Relaxed structures from a DFT study of an N vacancy near the interface of Al2SiO5 on GaN(0001)

They can include metastable forms and reference structures, such as a clean host or a free molecule. Learned potentials proposed many of the starting structures, and made any amorphous part.

A periodic cell (Al30Ga75H4N74O76Si15, charge -1), relaxed in HSE06:
274
Lattice="11.4785 0 0 -0.4415 11.47 0 0.5053 -0.5656 23.5528" pbc="T T T"
N 3.593 0.95 0.02
N 0.999 10.158 0.046
N 0.463 1.678 0.056
N 2.699 3.993 0.083
N 8.08 5.576 0.085
N 10.288 7.869 0.083
N 7.239 8.623 0.059
N 9.387 10.886 0.091
Ga 8.467 0.741 0.506
Ga 5.399 1.518 0.475
Ga 7.579 3.754 0.548
Ga 4.513 4.538 0.581
Ga 1.421 5.322 0.638
Ga 9.877 6.028 0.633
Ga 6.697 6.845 0.642
Ga 3.64 7.56 0.554
Ga 5.849 9.85 0.576
Ga 2.823 10.58 0.594
Ga 2.239 2.22 0.672
Ga 10.688 3.019 0.655
Ga 0.592 8.359 0.678
Ga 8.936 9.101 0.746
Ga -0.325 11.396 0.734
N 5.433 1.475 2.439
N 8.487 0.701 2.486
N 7.613 3.765 2.51
N 4.516 4.526 2.545
N 3.618 7.595 2.543
N 5.845 9.9 2.535
N 2.769 10.654 2.541
N 2.281 2.231 2.581
N 10.694 2.997 2.595
N 1.427 5.325 2.581
N 9.833 6.064 2.582
N 6.726 6.834 2.594
N 0.571 8.368 2.608
N -0.329 11.39 2.647
N 8.946 9.12 2.658
Ga 3.664 0.981 3.13
Ga 6.725 0.203 3.172
Ga 8.916 2.483 3.181
Ga 5.845 3.257 3.152
Ga 2.754 4.024 3.187
Ga 11.148 4.784 3.224
Ga 8.052 5.549 3.193
Ga 4.945 6.317 3.183
Ga 1.887 7.088 3.248
Ga 7.151 8.619 3.233
Ga 4.071 9.381 3.209
Ga 0.536 1.715 3.254
Ga 10.283 7.842 3.253
Ga 1.04 10.147 3.279
Ga 9.37 10.914 3.252
N 3.679 1.071 5.027
N 6.735 0.189 5.129
N 8.93 2.469 5.134
N 5.859 3.279 5.102
N 2.745 4.034 5.136
N 8.055 5.55 5.146
N 4.942 6.326 5.135
N 0.547 1.697 5.193
N 11.144 4.766 5.166
N 1.866 7.081 5.183
N 10.276 7.851 5.192
N 7.144 8.622 5.184
N 4.041 9.406 5.168
N 1.06 10.153 5.227
N 9.398 10.898 5.196
Ga 5.423 1.498 5.741
Ga 8.497 0.687 5.804
Ga 2.323 2.247 5.773
Ga 10.697 2.974 5.792
Ga 7.614 3.756 5.767
Ga 4.515 4.535 5.762
Ga 1.433 5.292 5.801
Ga 9.826 6.053 5.788
Ga 6.704 6.818 5.778
Ga 3.631 7.61 5.814
Ga 8.922 9.111 5.818
Ga 5.788 9.886 5.833
Ga 0.147 -0.099 5.876
Ga 0.573 8.372 5.852
Ga 2.827 10.824 5.915
N 5.428 1.478 7.682
N 2.297 2.211 7.739
N 10.698 2.931 7.739
N 7.61 3.723 7.717
N 4.504 4.499 7.712
N 1.424 5.239 7.744
N 9.819 6.009 7.728
N 6.692 6.79 7.726
N 3.616 7.512 7.749
N 0.198 -0.187 7.842
N 8.514 0.645 7.752
N 0.522 8.284 7.786
N 8.891 9.078 7.768
N 5.684 9.853 7.787
Ga 3.625 0.791 8.117
Ga 6.696 0.165 8.332
Ga 5.822 3.236 8.344
Ga 8.04 5.521 8.307
Ga 0.547 1.641 8.38
Ga 8.932 2.443 8.368
Ga 2.756 3.977 8.376
Ga 11.144 4.722 8.351
Ga 4.931 6.267 8.398
Ga 1.86 7.015 8.4
Ga 10.243 7.801 8.375
Ga 7.083 8.589 8.369
Ga 9.401 10.834 8.434
Ga 3.794 9.295 8.543
Ga 1.198 9.976 8.585
N 3.623 0.818 10.232
N 8.06 5.515 10.235
N 6.702 0.192 10.257
N 0.495 1.649 10.349
N 8.941 2.462 10.331
N 5.805 3.228 10.291
N 2.736 3.95 10.347
N 11.158 4.717 10.305
N 1.885 7.006 10.345
N 10.295 7.774 10.322
N 7.133 8.539 10.306
N 4.931 6.216 10.361
N 9.299 10.83 10.412
N 4.079 9.233 10.488
N 0.942 10.117 10.631
Ga 2.305 2.118 10.811
Ga 7.585 3.758 10.841
Ga 9.819 5.998 10.846
Ga 8.422 0.685 10.949
Ga 5.359 1.417 10.863
Ga 6.707 6.749 10.88
Ga 5.838 9.854 10.908
Ga 10.7 2.964 10.959
Ga 4.49 4.461 11.022
Ga 1.429 5.242 10.953
Ga 0.569 8.266 10.993
Ga 8.897 8.99 11.002
Ga 11.472 -0.102 11.064
Ga 3.635 7.463 11.144
Ga 2.802 10.551 11.124
H 8.992 8.637 12.495
O 6.043 10.341 12.611
O 5.419 1.792 12.749
O 2.246 2.024 12.697
O 7.548 3.807 12.693
O 9.781 5.632 12.697
O 6.844 6.391 12.672
O 8.325 1.075 12.823
O 0.989 8.095 12.812
O 11.063 0.37 12.911
O 11.108 3.129 12.873
O 4.143 4.14 12.902
O 1.178 5.408 12.862
O 3.567 7.009 12.921
O 3.321 10.524 12.901
Al 7.07 2.236 13.385
Al 0.625 1.751 13.487
Al 11.132 4.798 13.477
Al 8.178 5.403 13.491
Al 3.853 2.231 13.578
Al 2.116 6.641 13.78
Al 9.491 0.198 13.879
O 8.151 10.095 14.024
Si 6.466 10.07 14.097
Si 0.567 8.792 14.213
Al 6.356 7.033 14.268
Si 4.259 4.768 14.422
O 1.354 10.176 14.445
Si 2.871 10.823 14.392
O 10.506 8.864 14.479
O 8.129 7.028 14.608
O 5.956 8.64 14.619
O 3.437 0.925 14.69
O 5.541 5.601 14.826
Al 8.841 8.625 14.836
O 8.727 4.474 14.886
O 7.074 2.389 15.061
O 4.092 3.252 15.114
O 2.931 5.492 15.1
O 1.158 7.521 15.124
O 6.483 -0.3 15.168
O 0.785 1.693 15.164
O 11.179 5.234 15.255
O 9.704 0.766 15.46
O 3.558 10.296 15.846
Si 9.754 4.755 16.018
O 8.627 9.217 16.415
Al 0.094 6.741 16.451
Al 5.615 -0.378 16.648
Al 1.075 0.831 16.567
Si 6.666 2.434 16.563
Al 3.636 2.377 16.702
O 5.31 1.508 16.837
O 10.094 3.366 16.842
O 1.751 3.497 16.937
Al 2.764 5.021 16.944
O 0.773 10.582 16.877
Al 9.487 1.372 17.003
O 9.702 6.108 16.953
O 6.582 3.881 17.214
O 2.691 0.981 17.315
O 1.461 6.16 17.432
O 11.172 8.144 17.42
Al 2.663 10.642 17.394
O 7.775 1.621 17.525
Al 11.701 3.241 17.677
O 3.987 3.864 17.729
O 3.89 6.609 17.693
O 6.712 6.77 17.749
Si 8.155 9.697 17.824
O 6.545 10.133 17.767
O 11.304 1.392 17.866
Si 0.403 9.426 17.971
O 9.373 -0.283 18.223
Al 8.434 6.735 18.226
O 2.033 9.053 18.187
O 4.221 10.799 18.213
Al 2.411 7.314 18.447
Si 5.316 6.89 18.525
Al 5.535 4.074 18.585
O 8.452 8.442 18.814
O 11.316 4.107 19.127
Al 10.753 0.157 19.241
Al 5.45 10.05 19.212
O 11.255 10.209 19.201
O 8.843 5.318 19.271
O 4.975 8.3 19.269
Al 7.541 1.745 19.39
O 9.169 2.552 19.442
O 5.36 5.577 19.547
O 6.198 2.83 19.64
Si 9.775 4.094 19.649
O 7.109 0.095 19.979
O 2.067 6.978 20.058
O 10.69 0.914 20.891
O 5.36 10.024 21.069
O 1.744 -0.36 21.306
O 7.672 2.011 21.337
O 1.423 2.586 21.321
O 10.145 3.821 21.276
O 2.318 4.749 21.319
O 9.395 7.315 21.324
O 8.043 9.849 21.343
O 4.613 2.656 21.411
O 6.354 7.505 21.356
O 2.928 9.057 21.373
Al 9.444 2.156 21.533
Si 6.247 2.964 21.511
O 6.7 4.505 21.497
Al 5.662 5.889 21.52
O 0.291 6.046 21.491
Si 2.412 6.378 21.507
O 4.048 6.694 21.507
Al 4.608 8.449 21.546
O 0.234 8.663 21.468
Si 6.764 10.8 21.476
Al 0.467 4.252 21.605
Al 7.93 8.14 21.718
Al 0.833 1.006 21.757
Al 3.053 3.234 21.797
Si 1.521 9.607 21.829
Si 10.878 7.334 21.883
H 4.044 0.38 22.555
H 8.546 5.031 22.619
H 9.9 10.236 22.628
N 7.188 -0.328 23.242
N 9.471 1.948 23.428
N 6.322 2.718 23.406
N 2.316 6.549 23.379
N 11.692 4.19 23.53
N 5.476 5.741 23.537
N 4.634 8.76 23.497

A periodic cell (Al30Ga75H4N74O76Si15, charge -2, net moment 1 μB), relaxed in HSE06:
274
Lattice="11.4785 0 0 -0.4415 11.47 0 0.5053 -0.5656 23.5528" pbc="T T T"
N 3.589 0.943 0.009
N 0.461 1.673 0.046
N 0.994 10.149 0.033
N 2.695 3.985 0.078
N 8.075 5.566 0.079
N 10.281 7.859 0.069
N 7.235 8.614 0.05
N 9.38 10.879 0.074
Ga 8.463 0.734 0.507
Ga 5.393 1.51 0.477
Ga 7.575 3.746 0.553
Ga 4.507 4.532 0.586
Ga 1.418 5.312 0.642
Ga 9.873 6.019 0.63
Ga 6.693 6.835 0.641
Ga 3.638 7.552 0.554
Ga 5.845 9.841 0.573
Ga 2.818 10.572 0.587
Ga 2.237 2.211 0.673
Ga 10.686 3.011 0.657
Ga 0.587 8.345 0.664
Ga 8.933 9.094 0.737
Ga -0.333 11.391 0.72
N 5.426 1.468 2.433
N 8.483 0.697 2.478
N 7.609 3.755 2.509
N 4.511 4.518 2.545
N 3.615 7.585 2.533
N 5.843 9.894 2.524
N 2.761 10.642 2.526
N 2.279 2.22 2.577
N 10.693 2.99 2.593
N 1.428 5.311 2.58
N 9.829 6.051 2.575
N 6.721 6.824 2.587
N 0.565 8.345 2.583
N 8.945 9.112 2.643
N -0.341 11.389 2.624
Ga 3.658 0.965 3.139
Ga 6.721 0.198 3.17
Ga 8.915 2.476 3.186
Ga 5.839 3.247 3.159
Ga 2.752 4.008 3.203
Ga 11.147 4.776 3.23
Ga 8.047 5.54 3.196
Ga 4.94 6.311 3.192
Ga 1.887 7.078 3.248
Ga 10.279 7.832 3.247
Ga 7.15 8.612 3.228
Ga 4.067 9.374 3.208
Ga 1.019 10.132 3.249
Ga 9.366 10.906 3.248
Ga 0.536 1.705 3.259
N 3.678 1.045 5.027
N 6.736 0.189 5.116
N 8.935 2.466 5.134
N 5.856 3.272 5.102
N 2.746 4.012 5.149
N 8.053 5.541 5.143
N 4.938 6.323 5.139
N 4.047 9.399 5.149
N 0.552 1.689 5.193
N 11.149 4.76 5.168
N 1.872 7.07 5.178
N 10.266 7.834 5.178
N 7.148 8.612 5.168
N 1.008 10.125 5.166
N 9.385 10.893 5.184
Ga 5.412 1.483 5.749
Ga 8.493 0.683 5.807
Ga 2.339 2.21 5.804
Ga 10.706 2.966 5.799
Ga 7.612 3.747 5.772
Ga 4.514 4.53 5.772
Ga 1.442 5.284 5.81
Ga 9.825 6.044 5.791
Ga 6.704 6.816 5.78
Ga 3.633 7.625 5.825
Ga 0.566 8.36 5.839
Ga 8.923 9.104 5.814
Ga 5.794 9.884 5.825
Ga 0.14 -0.112 5.869
Ga 2.773 10.785 5.937
N 5.46 1.5 7.678
N 10.72 2.936 7.745
N 7.622 3.729 7.719
N 4.509 4.519 7.721
N 9.823 6.003 7.729
N 6.7 6.791 7.726
N 11.64 -0.175 7.83
N 8.521 0.658 7.751
N 2.343 2.155 7.766
N 1.448 5.239 7.753
N 3.628 7.591 7.761
N 0.515 8.259 7.766
N 8.914 9.074 7.763
N 5.771 9.855 7.763
Ga 3.709 0.672 8.188
Ga 6.704 0.172 8.329
Ga 5.83 3.247 8.345
Ga 8.045 5.523 8.307
Ga 0.571 1.631 8.385
Ga 8.946 2.448 8.366
Ga 2.769 3.948 8.378
Ga 11.161 4.728 8.351
Ga 4.923 6.306 8.394
Ga 1.884 7.042 8.397
Ga 10.254 7.797 8.373
Ga 7.11 8.592 8.361
Ga 9.395 10.84 8.431
Ga 1.202 9.995 8.507
Ga 3.819 9.447 8.554
N 8.066 5.525 10.238
N 6.706 0.206 10.261
N 3.626 0.858 10.329
N 8.946 2.472 10.332
N 5.813 3.24 10.298
N 11.162 4.727 10.309
N 1.893 7.021 10.348
N 10.304 7.783 10.325
N 7.142 8.549 10.307
N 0.5 1.659 10.362
N 2.737 3.963 10.353
N 4.934 6.228 10.358
N 9.301 10.839 10.418
N 4.084 9.244 10.521
N 0.945 10.134 10.647
Ga 2.305 2.139 10.843
Ga 7.591 3.768 10.84
Ga 9.825 6.01 10.844
Ga 8.426 0.694 10.947
Ga 5.367 1.43 10.887
Ga 1.435 5.259 10.944
Ga 6.709 6.761 10.873
Ga 5.841 9.866 10.907
Ga 10.705 2.972 10.956
Ga 4.493 4.472 11.013
Ga 0.583 8.291 10.983
Ga 8.905 8.999 11.001
Ga 11.48 -0.097 11.067
Ga 3.644 7.479 11.144
Ga 2.804 10.569 11.135
H 8.995 8.641 12.497
O 6.053 10.361 12.613
O 2.232 2.062 12.739
O 7.557 3.821 12.697
O 9.783 5.65 12.701
O 6.843 6.402 12.669
O 8.329 1.091 12.827
O 5.432 1.809 12.779
O 1.005 8.106 12.82
O 11.06 0.384 12.924
O 11.095 3.143 12.884
O 4.148 4.153 12.9
O 1.179 5.421 12.861
O 3.578 7.003 12.928
O 3.324 10.545 12.93
Al 7.081 2.253 13.391
Al 0.612 1.768 13.502
Al 11.134 4.813 13.47
Al 8.179 5.418 13.487
Al 3.855 2.247 13.581
Al 2.114 6.658 13.769
Al 9.49 0.211 13.878
O 8.153 10.107 14.03
Si 6.467 10.083 14.097
Si 0.574 8.804 14.217
Al 6.352 7.046 14.259
Si 4.257 4.788 14.414
Si 2.868 10.845 14.411
O 10.513 8.865 14.485
O 1.352 10.192 14.468
O 8.126 7.041 14.607
O 5.955 8.652 14.617
O 3.436 0.95 14.723
O 5.537 5.619 14.83
Al 8.843 8.634 14.827
O 8.712 4.494 14.893
O 7.096 2.392 15.071
O 4.101 3.27 15.114
O 2.925 5.497 15.1
O 1.163 7.532 15.13
O 6.484 -0.295 15.177
O 0.766 1.694 15.181
O 11.172 5.244 15.254
O 9.694 0.766 15.466
O 3.556 10.31 15.864
Si 9.748 4.764 16.017
Al 0.096 6.747 16.445
O 8.63 9.217 16.413
Al 1.073 0.835 16.579
Si 6.668 2.434 16.566
Al 5.613 -0.379 16.653
Al 3.642 2.362 16.675
O 5.312 1.506 16.835
O 10.084 3.372 16.84
O 1.733 3.502 16.928
Al 2.756 5.012 16.933
O 0.773 10.587 16.897
Al 9.482 1.376 17.006
O 9.699 6.112 16.959
O 6.576 3.879 17.219
O 2.689 0.986 17.329
O 1.459 6.159 17.43
O 11.174 8.143 17.425
Al 2.661 10.648 17.411
O 7.771 1.618 17.532
Al 11.69 3.245 17.672
O 3.975 3.851 17.722
O 3.888 6.605 17.69
O 6.711 6.767 17.752
Si 8.154 9.694 17.821
O 6.542 10.127 17.767
O 11.295 1.394 17.873
Si 0.402 9.424 17.98
O 9.367 -0.286 18.225
Al 8.432 6.732 18.227
O 2.032 9.052 18.197
O 4.222 10.804 18.225
Al 2.409 7.308 18.445
Si 5.312 6.883 18.523
Al 5.518 4.062 18.583
O 8.45 8.44 18.811
O 11.309 4.106 19.126
Al 10.746 0.156 19.242
Al 5.451 10.044 19.214
O 11.243 10.204 19.206
O 8.837 5.314 19.272
O 4.972 8.295 19.265
Al 7.536 1.741 19.393
O 9.164 2.549 19.437
O 5.352 5.567 19.542
O 6.188 2.82 19.638
Si 9.769 4.089 19.649
O 7.107 0.09 19.979
O 2.064 6.97 20.055
O 10.684 0.911 20.89
O 5.36 10.016 21.066
O 1.736 -0.368 21.295
O 7.67 2.008 21.333
O 1.419 2.579 21.31
O 10.139 3.813 21.274
O 2.316 4.739 21.309
O 9.39 7.311 21.308
O 6.353 7.495 21.345
O 8.039 9.84 21.336
O 4.607 2.648 21.408
O 2.926 9.056 21.359
Al 9.439 2.151 21.538
Si 6.241 2.957 21.514
O 6.697 4.498 21.489
Al 5.66 5.882 21.521
O 0.279 6.033 21.477
Si 2.413 6.367 21.501
O 4.047 6.688 21.497
Al 4.604 8.442 21.542
O 0.235 8.65 21.454
Si 6.762 10.793 21.476
Al 0.463 4.244 21.602
Al 7.926 8.132 21.713
Al 0.829 1 21.752
Al 3.048 3.226 21.795
Si 1.518 9.599 21.82
Si 10.873 7.324 21.871
H 4.042 0.376 22.544
H 8.541 5.019 22.614
H 9.885 10.231 22.611
N 7.185 -0.334 23.235
N 9.468 1.942 23.426
N 6.317 2.712 23.402
N 2.314 6.537 23.365
N 11.69 4.182 23.523
N 5.472 5.732 23.529
N 4.63 8.751 23.487
